compound & system & functional & remark & XPS chemical shift ΔE$_b$ of the Zn 2p level relative to its mean in the defect-free film [eV] \\
\hline
amorphous indium-zinc oxide (1:1 In:Zn) & Zn atom (neighbours O at 2.00, 2.02, 2.04 and 2.08 Å; nearest metal Zn at 2.76 Å), defect-free, quenched sample 6 & r2SCAN ΔSCF & not checked against measurements; a learned potential made the glass & 0.42 \\
a-InGaZnO (In:Ga:Zn = 2:1:2) & Zn atom (neighbours O at 1.98, 2.02 and 2.07 Å; H at 1.67 Å; nearest metal Zn at 2.66 Å; 1.67 Å from the defect) at interstitial H (charge -1; as H on metal; nearest metals Zn at 1.7 Å, Zn at 1.7 Å, In at 3.2 Å, In at 3.2 Å and Zn at 3.5 Å) & r2SCAN ΔSCF & not checked against measurements; a learned potential made the glass; usually not the lowest form at this charge; without the cell's charged background, about 0.2 eV higher per unit of positive charge & 0.04 \\
a-InGaZnO (In:Ga:Zn = 1:2:1) & Zn atom (neighbours O at 1.85, 1.88, 2.13 and 2.25 Å; nearest metal Ga at 3.03 Å; 2.21 Å from the defect) at an O vacancy (charge +2; the missing O was bonded to 2 Ga and 2 Zn; nearest metals Ga at 2.1 Å, Zn at 2.2 Å, Zn at 2.5 Å, Ga at 2.6 Å and Ga at 3.4 Å) & r2SCAN ΔSCF & not checked against measurements; a learned potential made the glass; without the cell's charged background, about 0.2 eV higher per unit of positive charge & 0.66 \\
amorphous gallium-zinc oxide (1:1 Ga:Zn) & Zn atom (with a share of the trapped electrons; neighbours O at 1.85 and 2.19 Å; nearest metal Ga at 2.41 Å; 3.82 Å from the defect) at interstitial H (charge -1; as a hydroxyl; nearest metals Zn at 2.4 Å, Ga at 2.5 Å, Ga at 2.6 Å, Zn at 2.7 Å and Ga at 3.0 Å) & r2SCAN ΔSCF & not checked against measurements; a learned potential made the glass; metals trap two of the electrons; includes a lasting rearrangement of the glass; without the cell's charged background, about 0.2 eV higher per unit of positive charge & 0.22 \\
amorphous In-Ga-Zn oxide (In:Ga:Zn = 3:1:2) & Zn atom (neighbours O at 1.95, 1.96 and 2.03 Å; H at 1.63 Å; nearest metal Ga at 2.90 Å; 1.63 Å from the defect) at an O vacancy holding one H (charge -1; as H on metal; the missing O was bonded to 1 In and 2 Zn; nearest metals Zn at 1.8 Å, Zn at 2.0 Å, In at 2.1 Å, In at 3.3 Å and Ga at 3.4 Å) & HSE06 ΔSCF on r2SCAN geometries & not checked against measurements; a learned potential made the glass; it may ionize in a larger cell; metals trap two of the electrons, and in HSE06 such forms are almost never as stable as charge +1; without the cell's charged background, about 0.2 eV higher per unit of positive charge & 0.45 \\
amorphous In-Ga-Zn oxide (In:Ga:Zn = 4:2:3) & Zn atom (neighbours O at 1.91, 1.97 and 2.14 Å; H at 1.64 Å; nearest metal In at 3.03 Å; 1.64 Å from the defect) at an O vacancy holding one H (charge -1; as H on metal; the missing O was bonded to 1 In, 1 Ga and 2 Zn; nearest metals Zn at 1.6 Å, Ga at 1.7 Å, Zn at 2.0 Å, In at 2.6 Å and Zn at 3.2 Å) & HSE06 ΔSCF on r2SCAN geometries & not checked against measurements; a learned potential made the glass; it may ionize in a larger cell; metals trap two of the electrons, and in HSE06 such forms are almost never as stable as charge +1; without the cell's charged background, about 0.2 eV higher per unit of positive charge & 0.13 \\
a-InGaZnO (In:Ga:Zn = 2:3:1) & Zn atom (neighbours O at 2.01, 2.10, 2.11, 2.14 and 2.19 Å; nearest metal Zn at 3.01 Å), defect-free, quenched sample 3 & r2SCAN ΔSCF & not checked against measurements; a learned potential made the glass & 0.14 \\
amorphous In-Ga-Zn oxide (In:Ga:Zn = 1:1:2) & Zn atom (neighbours O at 1.92, 1.96, 2.06 and 2.09 Å; nearest metal Zn at 2.95 Å; 2.49 Å from the defect) at interstitial H (charge +1; as a hydroxyl; nearest metals Zn at 2.4 Å, Zn at 2.4 Å, Zn at 2.5 Å, In at 2.7 Å and Zn at 2.8 Å) & HSE06 ΔSCF on r2SCAN geometries & not checked against measurements; a learned potential made the glass; includes a lasting rearrangement of the glass; without the cell's charged background, about 0.2 eV higher per unit of positive charge & 0.09 \\